Relaxed structures from a DFT study of Si substituting for Cu at the coincidence interface of Al-terminated θ-CuAl2(001) with N-terminated WC-type TaN(0001)

They can include metastable forms and reference structures, such as a clean host or a free molecule. Learned potentials proposed many of the starting structures, and made any amorphous part.

A periodic cell (Al70Cu34N60SiTa45), relaxed in r2SCAN with the first 48 atoms held:
210
Lattice="6.0007 6.0007 0 -12.0015 6.0007 0 1.5852 -1.3009 23.6396" pbc="T T T"
Al -7.888 7.92 0.048
Al -6.101 5.564 0.121
Cu -2.649 1.955 0.207
Cu -4.348 3.861 0.344
Cu -5.014 10.534 0.313
Cu 1.982 3.506 0.373
Ta 2.414 3.296 19.545
Ta -8.792 6.501 19.523
Ta 0.441 1.294 19.583
Ta -2.379 2.1 19.61
Ta -5.167 2.895 19.628
Ta -8.007 3.704 19.608
Ta -0.363 4.107 19.622
Ta 4.445 5.267 19.611
Ta -6.003 5.741 19.588
Ta 1.62 6.073 19.624
Ta -3.972 7.672 19.572
Ta -6.811 8.509 19.629
Ta -4.737 10.483 19.587
Ta -3.17 4.881 19.679
Ta -1.151 6.881 19.659
N 3.539 2.09 20.931
N -4.884 4.519 20.934
N -5.588 7.357 20.91
N 1.65 0.088 20.95
N -1.157 0.886 21.026
N -3.944 1.644 20.988
N 0.851 2.896 20.973
N -1.916 3.66 20.967
N 5.71 4.121 21.015
N 2.834 4.846 21.013
N -7.643 5.353 20.952
N 0.045 5.705 20.963
N -2.757 6.54 20.968
N -3.585 9.213 20.992
N -0.752 8.518 21.182
Al 0.135 -0.305 21.998
Al -0.708 2.571 22.012
Al -6.489 4.3 21.966
Al 3.184 6.413 22.008
Al -2.411 8.03 22.04
Al -5.239 8.851 21.987
Al 2.431 3.262 22.124
Cu -4.394 6.072 22.137
Al -8.789 6.513 22.086
Al 0.871 7.958 22.419
Cu -2.256 4.601 22.759
Al 0.235 5.35 22.809
Cu -0.267 2.583 0.224
Cu 0.581 7.703 0.602
Cu 4.338 4.408 0.698
Cu -1.967 4.69 0.662
Cu -8.524 5.182 0.701
Cu -5.39 7.99 0.737
Al -10.384 6.828 1.027
Al 2.285 5.919 1.437
Al -3.91 6.054 1.7
Al -3.272 8.948 1.658
Al -1.092 0.737 1.828
Al -1.292 6.957 2.043
Al 0.145 4.242 2.117
Al -5.966 3.812 2.224
Al -3.099 2.765 2.316
Al -7.164 6.746 2.301
Al -8.9 8.749 2.412
Al -5.972 9.902 2.424
Cu 0.813 1.914 3.062
Cu -8.112 4.636 3.12
Cu -2.127 4.866 3.119
Cu 0.845 7.626 3.144
Cu 3.918 4.857 3.217
Cu -5.085 7.715 3.18
Al -1.164 2.754 4.349
Al -9.23 6.743 4.275
Al -4.254 3.828 4.444
Al 5.912 5.793 4.444
Al -3.094 6.832 4.394
Al 2.921 6.801 4.352
Al -4.152 9.814 4.394
Al 1.788 3.85 4.541
Al -6.096 5.69 4.493
Al -0.108 5.719 4.502
Al -1.185 8.69 4.471
Al -7.27 8.684 4.555
Cu -8.198 4.814 5.526
Cu -2.166 4.788 5.515
Cu 0.826 1.777 5.623
Cu -5.143 7.801 5.558
Cu 3.875 4.804 5.708
Cu 0.845 7.74 5.66
Al -3.072 2.773 6.577
Al 1.819 5.643 6.675
Al -4.206 5.72 6.683
Al -10.193 5.833 6.721
Al -3.138 8.794 6.745
Al -1.196 0.853 6.795
Al -0.158 3.707 6.801
Al -6.206 3.855 6.751
Al -1.255 6.79 6.795
Al -7.2 6.862 6.781
Al -6.174 9.793 6.801
Al 2.819 2.767 6.897
Cu -2.096 4.724 7.981
Cu -8.244 4.796 7.975
Cu -5.08 7.809 7.987
Al 0.952 7.764 8.165
Cu -4.338 4.017 8.657
Al 0.52 1.493 8.921
Al 4.285 5.182 8.929
Al -2.226 2.335 9.016
Al -8.824 6.888 9.032
Al -4.902 10.592 8.958
Al -6.121 5.745 9.08
Al -3.346 6.469 9.103
Cu -6.718 3.199 9.205
Cu -6.995 8.717 9.17
Cu 2.387 3.296 9.306
Cu -0.172 3.994 9.321
Si 1.689 5.684 9.254
Cu -0.877 6.576 9.313
Cu -3.194 8.924 9.276
Al 4.02 3.689 11.239
Al -9.175 4.88 11.172
Al 5.98 5.749 11.188
Al 3.204 6.572 11.222
Al -7.174 6.918 11.228
Al -2.25 7.988 11.227
Al -5.166 8.908 11.162
Al 2.013 1.696 11.274
Al -0.824 2.538 11.288
Al -6.307 4.11 11.335
Al 1.235 4.428 11.339
Al -1.529 5.201 11.254
Al 0.479 7.276 11.273
Al -4.387 6.018 11.363
N -1.175 0.898 12.328
N 2.848 4.883 12.335
N -7.595 5.284 12.301
N -10.379 6.083 12.313
N -5.559 7.318 12.291
N -8.365 8.083 12.338
N -3.565 9.286 12.329
N -6.364 10.103 12.299
N 0.836 2.859 12.377
N -1.907 3.708 12.402
N -4.825 4.537 12.417
N 0.055 5.668 12.372
N -2.743 6.472 12.352
N 2.014 7.616 12.365
N -0.75 8.469 12.352
Ta 0.423 1.284 13.809
Ta -2.391 2.106 13.769
Ta -5.151 2.888 13.778
Ta 2.441 3.282 13.814
Ta -0.362 4.085 13.835
Ta -3.168 4.871 13.784
Ta 4.429 5.296 13.795
Ta -5.982 5.701 13.81
Ta 1.638 6.081 13.82
Ta -8.775 6.484 13.789
Ta -1.161 6.88 13.827
Ta -3.964 7.696 13.795
Ta -6.764 8.498 13.787
Ta -1.975 9.685 13.796
Ta -4.773 10.492 13.78
N 1.624 0.086 15.225
N -1.181 0.895 15.236
N -3.974 1.694 15.238
N 3.634 2.09 15.225
N 0.828 2.885 15.247
N -1.978 3.693 15.244
N 5.63 4.094 15.226
N -4.774 4.494 15.235
N 2.836 4.893 15.243
N -7.58 5.286 15.232
N -2.772 6.487 15.246
N -5.57 7.301 15.233
N -0.767 8.493 15.243
N -3.572 9.292 15.229
N 0.026 5.697 15.266
Ta 0.424 1.288 16.69
Ta -2.374 2.092 16.702
Ta -5.172 2.891 16.709
Ta 2.43 3.292 16.687
Ta -7.966 3.683 16.697
Ta -0.374 4.092 16.716
Ta -3.172 4.889 16.718
Ta 4.433 5.292 16.697
Ta -5.97 5.69 16.696
Ta 1.63 6.094 16.713
Ta -8.772 6.487 16.673
Ta -1.169 6.891 16.723
Ta -3.967 7.684 16.694
Ta -6.769 8.493 16.691
Ta -4.77 10.486 16.686
N 1.616 0.092 18.101
N -1.176 0.89 18.123
N -3.977 1.699 18.144
N 3.625 2.099 18.097
N 0.821 2.889 18.113
N 5.629 4.093 18.127
N 2.836 4.898 18.124
N -7.579 5.293 18.11
N 0.026 5.7 18.149
N -5.588 7.307 18.111
N -0.771 8.498 18.147
N -3.57 9.29 18.115
N -1.982 3.696 18.151
N -4.777 4.496 18.15
N -2.765 6.477 18.151

A periodic cell (Al70Cu34N60SiTa45), relaxed in r2SCAN with the first 48 atoms held:
210
Lattice="6.0007 6.0007 0 -12.0015 6.0007 0 1.5852 -1.3009 23.6396" pbc="T T T"
Al -7.888 7.92 0.048
Al -6.101 5.564 0.121
Cu -2.649 1.955 0.207
Cu -4.348 3.861 0.344
Cu -5.014 10.534 0.313
Cu 1.982 3.506 0.373
Ta 2.414 3.296 19.545
Ta -8.792 6.501 19.523
Ta 0.441 1.294 19.583
Ta -2.379 2.1 19.61
Ta -5.167 2.895 19.628
Ta -8.007 3.704 19.608
Ta -0.363 4.107 19.622
Ta 4.445 5.267 19.611
Ta -6.003 5.741 19.588
Ta 1.62 6.073 19.624
Ta -3.972 7.672 19.572
Ta -6.811 8.509 19.629
Ta -4.737 10.483 19.587
Ta -3.17 4.881 19.679
Ta -1.151 6.881 19.659
N 3.539 2.09 20.931
N -4.884 4.519 20.934
N -5.588 7.357 20.91
N 1.65 0.088 20.95
N -1.157 0.886 21.026
N -3.944 1.644 20.988
N 0.851 2.896 20.973
N -1.916 3.66 20.967
N 5.71 4.121 21.015
N 2.834 4.846 21.013
N -7.643 5.353 20.952
N 0.045 5.705 20.963
N -2.757 6.54 20.968
N -3.585 9.213 20.992
N -0.752 8.518 21.182
Al 0.135 -0.305 21.998
Al -0.708 2.571 22.012
Al -6.489 4.3 21.966
Al 3.184 6.413 22.008
Al -2.411 8.03 22.04
Al -5.239 8.851 21.987
Al 2.431 3.262 22.124
Cu -4.394 6.072 22.137
Al -8.789 6.513 22.086
Al 0.871 7.958 22.419
Cu -2.256 4.601 22.759
Al 0.235 5.35 22.809
Cu -0.266 2.592 0.227
Cu 0.586 7.698 0.603
Cu 4.335 4.402 0.699
Cu -1.962 4.687 0.664
Cu -8.521 5.169 0.702
Cu -5.39 7.985 0.738
Al -10.37 6.826 1.029
Al 2.295 5.917 1.423
Al -3.908 6.049 1.701
Al -3.27 8.94 1.663
Al -1.074 0.717 1.806
Al -1.29 6.942 2.035
Al 0.156 4.248 2.137
Al -5.962 3.803 2.225
Al -3.093 2.745 2.323
Al -7.173 6.741 2.302
Al -8.904 8.748 2.412
Al -5.969 9.895 2.423
Cu 0.817 1.91 3.065
Cu -8.107 4.624 3.127
Cu -2.126 4.855 3.12
Cu 0.848 7.595 3.132
Cu 3.92 4.853 3.217
Cu -5.085 7.705 3.183
Al -9.234 6.722 4.26
Al -1.166 2.739 4.351
Al -4.254 3.818 4.434
Al 5.925 5.781 4.434
Al -3.096 6.819 4.403
Al 2.905 6.778 4.383
Al -4.147 9.799 4.391
Al -6.098 5.673 4.494
Al -0.101 5.709 4.529
Al -7.258 8.658 4.537
Al -1.181 8.677 4.465
Al 1.79 3.854 4.564
Cu -8.197 4.805 5.538
Cu -2.167 4.775 5.516
Cu 0.831 1.77 5.632
Cu 0.844 7.727 5.645
Cu -5.147 7.787 5.564
Cu 3.882 4.777 5.694
Al -3.093 2.77 6.573
Al -4.213 5.699 6.682
Al -10.181 5.839 6.743
Al -3.137 8.772 6.739
Al -1.214 0.851 6.756
Al 2.876 2.696 6.837
Al -0.161 3.715 6.78
Al -6.195 3.809 6.756
Al 1.896 5.65 6.81
Al -7.19 6.841 6.809
Al -1.25 6.768 6.805
Al -6.193 9.775 6.809
Cu -2.097 4.681 7.989
Cu -8.235 4.758 7.981
Cu -5.075 7.797 7.995
Al 0.948 7.718 8.189
Cu -4.354 3.993 8.636
Al 0.438 1.388 8.941
Al 4.303 5.244 8.941
Al -2.333 2.229 9.013
Al -8.831 6.84 9.034
Al -4.899 10.547 8.956
Al -6.119 5.721 9.085
Al -3.347 6.429 9.104
Cu -6.716 3.175 9.213
Si 2.29 3.415 9.223
Cu -6.981 8.718 9.193
Cu -0.185 3.914 9.302
Cu 1.816 5.822 9.316
Cu -0.891 6.545 9.314
Cu -3.187 8.885 9.274
Al 4.041 3.698 11.246
Al -9.171 4.862 11.175
Al 5.99 5.734 11.198
Al -7.176 6.918 11.217
Al 0.52 7.254 11.233
Al -2.22 7.962 11.216
Al -5.153 8.899 11.172
Al 2.002 1.685 11.265
Al -0.827 2.542 11.281
Al -6.304 4.101 11.338
Al 1.208 4.508 11.312
Al -1.536 5.2 11.255
Al 3.181 6.554 11.258
Al -4.389 6.017 11.366
N -1.177 0.896 12.315
N 0.846 2.875 12.345
N 2.85 4.868 12.339
N -7.597 5.284 12.295
N -10.379 6.079 12.311
N -5.562 7.318 12.289
N -8.374 8.091 12.317
N -3.567 9.287 12.333
N -6.359 10.102 12.309
N -1.91 3.707 12.401
N -4.825 4.537 12.42
N 0.043 5.679 12.39
N -2.747 6.473 12.358
N 2.013 7.626 12.391
N -0.743 8.465 12.351
Ta 0.422 1.289 13.8
Ta -2.39 2.107 13.772
Ta -5.151 2.887 13.781
Ta 2.438 3.283 13.808
Ta -0.362 4.087 13.831
Ta -3.169 4.871 13.786
Ta 4.431 5.296 13.797
Ta -5.985 5.701 13.809
Ta 1.636 6.081 13.826
Ta -8.778 6.486 13.782
Ta -1.162 6.882 13.828
Ta -3.964 7.697 13.795
Ta -6.766 8.498 13.785
Ta -1.976 9.685 13.794
Ta -4.772 10.492 13.783
N 1.624 0.088 15.222
N -1.18 0.896 15.233
N -3.974 1.695 15.242
N 3.632 2.091 15.222
N 0.829 2.885 15.242
N -1.977 3.693 15.245
N 5.63 4.094 15.227
N -4.776 4.495 15.237
N 2.837 4.891 15.243
N -7.581 5.287 15.23
N -2.773 6.487 15.247
N -5.572 7.302 15.232
N -0.768 8.494 15.245
N -3.572 9.292 15.229
N 0.025 5.697 15.268
Ta 0.424 1.289 16.687
Ta -2.373 2.092 16.703
Ta -5.172 2.892 16.71
Ta 2.43 3.292 16.686
Ta -7.966 3.684 16.697
Ta -0.375 4.092 16.715
Ta -3.173 4.889 16.718
Ta 4.433 5.293 16.698
Ta -5.971 5.691 16.695
Ta 1.63 6.094 16.714
Ta -8.773 6.487 16.671
Ta -1.169 6.891 16.723
Ta -3.968 7.684 16.694
Ta -6.769 8.493 16.69
Ta -4.771 10.487 16.686
N 1.616 0.093 18.1
N -1.176 0.891 18.123
N -3.977 1.699 18.145
N 3.625 2.099 18.096
N 0.821 2.889 18.112
N 5.629 4.093 18.126
N 2.836 4.898 18.124
N -7.58 5.293 18.11
N 0.025 5.7 18.15
N -5.589 7.307 18.111
N -0.772 8.499 18.148
N -3.57 9.29 18.116
N -1.982 3.696 18.151
N -4.777 4.497 18.15
N -2.765 6.477 18.152

A periodic cell (Al70Cu34N60SiTa45), relaxed in r2SCAN with the first 48 atoms held:
210
Lattice="6.0007 6.0007 0 -12.0015 6.0007 0 1.5852 -1.3009 23.6396" pbc="T T T"
Al -7.888 7.92 0.048
Al -6.101 5.564 0.121
Cu -2.649 1.955 0.207
Cu -4.348 3.861 0.344
Cu -5.014 10.534 0.313
Cu 1.982 3.506 0.373
Ta 2.414 3.296 19.545
Ta -8.792 6.501 19.523
Ta 0.441 1.294 19.583
Ta -2.379 2.1 19.61
Ta -5.167 2.895 19.628
Ta -8.007 3.704 19.608
Ta -0.363 4.107 19.622
Ta 4.445 5.267 19.611
Ta -6.003 5.741 19.588
Ta 1.62 6.073 19.624
Ta -3.972 7.672 19.572
Ta -6.811 8.509 19.629
Ta -4.737 10.483 19.587
Ta -3.17 4.881 19.679
Ta -1.151 6.881 19.659
N 3.539 2.09 20.931
N -4.884 4.519 20.934
N -5.588 7.357 20.91
N 1.65 0.088 20.95
N -1.157 0.886 21.026
N -3.944 1.644 20.988
N 0.851 2.896 20.973
N -1.916 3.66 20.967
N 5.71 4.121 21.015
N 2.834 4.846 21.013
N -7.643 5.353 20.952
N 0.045 5.705 20.963
N -2.757 6.54 20.968
N -3.585 9.213 20.992
N -0.752 8.518 21.182
Al 0.135 -0.305 21.998
Al -0.708 2.571 22.012
Al -6.489 4.3 21.966
Al 3.184 6.413 22.008
Al -2.411 8.03 22.04
Al -5.239 8.851 21.987
Al 2.431 3.262 22.124
Cu -4.394 6.072 22.137
Al -8.789 6.513 22.086
Al 0.871 7.958 22.419
Cu -2.256 4.601 22.759
Al 0.235 5.35 22.809
Cu -0.266 2.591 0.223
Cu 0.586 7.694 0.602
Cu 4.337 4.408 0.696
Cu -1.96 4.681 0.661
Cu -8.526 5.179 0.698
Cu -5.374 7.982 0.728
Al -10.38 6.828 1.018
Al 2.297 5.918 1.414
Al -3.909 6.027 1.705
Al -3.25 8.932 1.651
Al -1.081 0.729 1.808
Al -1.292 6.934 2.036
Al 0.16 4.248 2.132
Al -5.946 3.78 2.221
Al -3.103 2.754 2.314
Al -7.167 6.75 2.295
Al -8.898 8.75 2.412
Al -5.967 9.877 2.414
Cu 0.822 1.909 3.054
Cu -8.085 4.622 3.107
Cu -2.111 4.844 3.118
Cu 0.854 7.567 3.127
Cu 3.931 4.854 3.201
Cu -5.071 7.702 3.169
Al -1.152 2.731 4.342
Al -9.221 6.712 4.256
Al -4.249 3.812 4.441
Al 5.943 5.774 4.409
Al -3.085 6.801 4.379
Al 2.908 6.751 4.384
Al -1.178 8.662 4.44
Al -4.128 9.797 4.371
Al -6.081 5.678 4.467
Al -0.092 5.684 4.539
Al -7.252 8.654 4.546
Al 1.811 3.839 4.566
Cu -8.172 4.786 5.516
Cu -2.161 4.752 5.521
Cu -5.119 7.791 5.545
Cu 0.852 1.75 5.609
Cu 0.855 7.706 5.617
Cu 3.915 4.767 5.677
Al -3.045 2.694 6.519
Al -6.165 3.809 6.726
Al -4.203 5.708 6.685
Al -10.162 5.807 6.72
Al -3.119 8.792 6.749
Al -1.141 0.792 6.771
Al -0.145 3.68 6.809
Al 1.927 5.547 6.85
Al -7.165 6.836 6.772
Al -1.284 6.761 6.775
Al -6.149 9.771 6.793
Al 2.849 2.738 6.887
Cu -2.144 4.668 7.996
Cu -8.178 4.8 7.958
Cu -5.057 7.794 7.973
Al 0.929 7.653 8.098
Si -4.296 3.947 8.749
Al 0.526 1.482 8.902
Al 4.208 5.131 8.875
Al -2.272 2.095 8.972
Al -8.819 6.882 9.028
Al -4.924 10.597 8.962
Al -6.104 5.79 9.096
Al -3.335 6.518 9.104
Cu -6.65 3.216 9.193
Cu -6.972 8.709 9.175
Cu 2.382 3.295 9.28
Cu -0.222 3.927 9.308
Cu 1.806 5.841 9.327
Cu -0.896 6.564 9.309
Cu -3.167 8.98 9.294
Al 4.011 3.688 11.236
Al -9.185 4.882 11.183
Al 5.982 5.74 11.19
Al -7.177 6.919 11.24
Al 0.517 7.234 11.245
Al -2.233 7.978 11.222
Al -5.155 8.912 11.172
Al 2.01 1.712 11.274
Al -0.831 2.552 11.283
Al 1.243 4.465 11.265
Al -1.517 5.207 11.264
Al 3.169 6.545 11.269
Al -6.323 4.117 11.354
Al -4.395 6.029 11.37
N -1.181 0.898 12.308
N -7.601 5.289 12.307
N -10.381 6.088 12.307
N -5.563 7.324 12.298
N -8.366 8.085 12.336
N -0.747 8.469 12.345
N -3.572 9.294 12.346
N -6.369 10.104 12.299
N 0.837 2.875 12.362
N -1.913 3.711 12.401
N -4.827 4.54 12.415
N 2.85 4.873 12.355
N 0.049 5.672 12.386
N -2.748 6.476 12.354
N 2.01 7.63 12.393
Ta 0.419 1.29 13.801
Ta -2.392 2.11 13.772
Ta -5.153 2.889 13.78
Ta 2.436 3.285 13.813
Ta -0.362 4.088 13.831
Ta -3.17 4.873 13.785
Ta 4.429 5.297 13.798
Ta -5.984 5.703 13.814
Ta 1.634 6.081 13.826
Ta -8.779 6.487 13.791
Ta -1.163 6.885 13.826
Ta -3.966 7.7 13.799
Ta -6.766 8.5 13.79
Ta -1.979 9.688 13.799
Ta -4.776 10.496 13.784
N 1.621 0.09 15.225
N -1.182 0.898 15.235
N -3.976 1.696 15.242
N 3.631 2.093 15.227
N 0.826 2.887 15.245
N -1.979 3.695 15.245
N 5.628 4.096 15.229
N -4.776 4.495 15.237
N 2.835 4.893 15.245
N -7.582 5.289 15.234
N -2.774 6.489 15.247
N -5.572 7.304 15.236
N -0.769 8.495 15.245
N -3.574 9.294 15.232
N 0.024 5.698 15.268
Ta 0.422 1.29 16.688
Ta -2.374 2.093 16.703
Ta -5.173 2.893 16.71
Ta 2.429 3.293 16.687
Ta -7.967 3.685 16.698
Ta -0.376 4.093 16.715
Ta -3.173 4.891 16.718
Ta 4.432 5.294 16.698
Ta -5.971 5.692 16.697
Ta 1.629 6.096 16.714
Ta -8.774 6.489 16.673
Ta -1.17 6.892 16.723
Ta -3.968 7.685 16.695
Ta -6.77 8.495 16.692
Ta -4.772 10.489 16.687
N 1.615 0.094 18.101
N -1.177 0.891 18.124
N -3.978 1.7 18.145
N 3.624 2.1 18.098
N 0.82 2.89 18.112
N 5.628 4.094 18.127
N 2.836 4.899 18.125
N -7.58 5.294 18.111
N 0.025 5.701 18.15
N -5.589 7.308 18.113
N -0.772 8.499 18.148
N -3.571 9.29 18.116
N -1.982 3.697 18.152
N -4.777 4.497 18.151
N -2.765 6.478 18.152

A slab (Al70Cu34N60SiTa45), relaxed in r2SCAN with the first 48 atoms held:
210
Lattice="6.0007 6.0007 0 -12.0015 6.0007 0 0 0 35.67" pbc="T T F"
Ta 0.441 1.294 13.439
Ta 2.414 3.296 13.401
Ta -6.003 5.741 13.444
Ta -8.792 6.501 13.379
Ta -3.972 7.672 13.428
Ta -4.737 10.483 13.443
Ta -2.379 2.1 13.466
Ta -5.167 2.895 13.484
Ta -0.363 4.107 13.478
Ta -3.17 4.881 13.535
Ta 4.445 5.267 13.467
Ta 1.62 6.073 13.479
Ta -1.151 6.881 13.515
Ta -6.811 8.509 13.485
Ta -2.006 9.705 13.464
N 0.851 2.896 14.829
N -1.916 3.66 14.823
N -4.884 4.519 14.79
N -7.643 5.353 14.808
N 0.045 5.705 14.819
N -10.351 6.089 14.806
N -2.757 6.54 14.824
N -5.588 7.357 14.766
N 2.057 7.645 14.844
N -8.462 8.091 14.787
N -3.585 9.213 14.848
N -1.157 0.886 14.882
N 2.834 4.846 14.869
N -6.291 10.122 14.871
N -0.752 8.518 15.038
Al -6.489 4.3 15.822
Al -5.239 8.851 15.843
Al -0.708 2.571 15.868
Al 3.184 6.413 15.864
Al -8.789 6.513 15.942
Al -2.411 8.03 15.896
Al -5.866 11.696 15.854
Al 2.431 3.262 15.98
Cu -4.394 6.072 15.993
Al 0.871 7.958 16.275
Cu -2.256 4.601 16.615
Al 0.235 5.35 16.665
Al -6.303 6.619 17.544
Al -4.516 4.263 17.617
Cu -1.063 0.654 17.703
Cu -2.762 2.56 17.84
Cu -3.429 9.233 17.809
Cu -8.434 8.206 17.868
N -1.25 0.968 6.515
N 0.751 2.969 6.51
N -2.046 3.766 6.535
N -4.841 4.563 6.535
N 2.753 4.971 6.513
N -7.643 5.362 6.508
N -0.045 5.766 6.534
N -10.449 6.167 6.498
N -2.842 6.562 6.536
N -5.645 7.365 6.512
N 1.955 7.767 6.533
N -8.447 8.169 6.498
N -0.841 8.562 6.533
N -3.644 9.365 6.512
N -6.45 10.17 6.506
Ta 0.403 1.316 7.564
Ta -2.394 2.114 7.592
Ta -5.192 2.912 7.6
Ta 2.405 3.318 7.561
Ta -0.393 4.114 7.589
Ta -3.191 4.912 7.605
Ta 4.405 5.317 7.573
Ta -5.994 5.714 7.578
Ta 1.607 6.115 7.591
Ta -8.796 6.516 7.553
Ta -1.191 6.912 7.603
Ta -3.994 7.715 7.579
Ta -6.795 8.516 7.566
Ta -1.993 9.714 7.578
Ta -4.796 10.516 7.564
N -1.177 0.893 9.141
N 0.822 2.896 9.135
N 2.827 4.899 9.139
N -7.568 5.285 9.136
N -10.377 6.09 9.124
N -5.57 7.291 9.14
N -8.372 8.095 9.124
N -3.567 9.287 9.14
N -6.373 10.092 9.133
N -1.975 3.694 9.162
N -4.768 4.488 9.163
N 0.027 5.695 9.161
N -2.766 6.486 9.165
N 2.027 7.694 9.161
N -0.768 8.487 9.162
Ta 0.423 1.292 10.541
Ta 2.426 3.295 10.534
Ta -8.775 6.49 10.524
Ta -6.774 8.494 10.546
Ta -4.773 10.489 10.542
Ta -2.374 2.093 10.57
Ta -5.172 2.892 10.581
Ta -0.375 4.093 10.568
Ta -3.172 4.889 10.588
Ta 4.429 5.293 10.554
Ta -5.972 5.692 10.555
Ta 1.628 6.094 10.569
Ta -1.17 6.891 10.585
Ta -3.97 7.686 10.554
Ta -1.968 9.687 10.557
N -1.175 0.89 11.993
N 0.82 2.891 11.978
N -1.981 3.698 12.025
N -4.779 4.498 12.026
N 2.835 4.899 11.992
N -7.58 5.293 11.98
N 0.025 5.701 12.018
N -10.387 6.095 11.968
N -2.763 6.479 12.026
N -5.591 7.309 11.982
N 2.022 7.699 12.018
N -8.379 8.103 11.964
N -0.774 8.499 12.023
N -3.571 9.291 11.986
N -6.373 10.095 11.997
Cu -10.689 7.278 17.704
Cu 2.176 6.393 18.096
Cu -0.366 3.374 18.167
Cu -6.946 3.888 18.205
Cu -3.79 6.68 18.224
Cu -6.073 9.114 18.199
Al -8.816 5.532 18.523
Al 3.866 4.6 18.921
Al -2.306 4.736 19.197
Al -1.673 7.638 19.158
Al -5.513 11.445 19.375
Al 0.312 5.631 19.525
Al 1.751 2.876 19.644
Al -4.371 2.512 19.722
Al -1.493 1.469 19.811
Al -5.593 5.439 19.805
Al -7.341 7.441 19.911
Al -4.377 8.578 19.911
Cu -6.515 3.321 20.638
Cu -0.509 3.55 20.632
Cu 2.442 6.316 20.62
Cu -9.58 6.563 20.629
Cu -3.491 6.383 20.663
Cu -6.485 9.526 20.742
Al -7.614 5.406 21.832
Al 4.499 5.476 21.833
Al 0.425 1.433 21.868
Al -2.647 2.529 21.932
Al -1.506 5.498 21.88
Al 0.423 7.364 21.944
Al -2.554 8.468 21.867
Al -4.46 10.456 21.938
Al -4.497 4.341 21.977
Al 1.504 4.412 21.985
Al -5.64 7.348 22.02
Al -8.605 8.503 22.079
Cu -0.565 3.493 23.035
Cu -6.567 3.433 23.074
Cu -3.544 6.417 23.058
Cu 2.444 6.438 23.14
Cu -9.582 6.424 23.233
Cu -6.497 9.455 23.25
Al -1.607 1.576 24.116
Al -5.758 11.632 24.1
Al -8.612 4.335 24.235
Al 3.414 4.377 24.17
Al -5.603 5.457 24.224
Al -1.539 7.409 24.152
Al 1.43 2.505 24.287
Al -2.616 4.37 24.286
Al 0.418 5.494 24.252
Al -7.523 7.368 24.343
Al -4.507 8.387 24.271
Al -4.574 2.417 24.372
Cu -0.567 3.499 25.51
Cu -3.488 6.413 25.525
Cu -0.664 9.311 25.54
Al -9.877 6.235 25.941
Al 2.69 6.379 25.864
Al -6.414 9.631 25.932
Al -1.262 5.896 26.326
Cu -5.661 7.189 26.337
Al -0.594 1.002 26.403
Al -2.979 8.707 26.443
Cu -2.765 2.702 26.455
Al -4.632 4.416 26.505
Al -7.375 5.401 26.53
Cu 3.223 4.161 26.608
Cu -8.107 7.812 26.735
Cu 1.392 2.489 26.804
Cu 0.907 5.031 26.824
Cu 0.818 7.681 26.851
Al -0.695 3.537 28.017
Al -4.56 10.449 28.021
Al -3.205 6.335 28.183
Al -0.638 9.132 28.216
Al 4.85 5.006 28.334
Al -6.351 8.332 28.539
Al 0.68 1.051 28.744
Al -2.214 1.51 28.756
Al -5.825 5.694 28.802
Al -8.576 6.265 28.798
Al -0.374 6.301 28.781
Al -9.078 8.909 28.844
Al -3.879 3.605 28.878
Al 2.163 5.405 28.906
Si -3.003 8.738 28.942
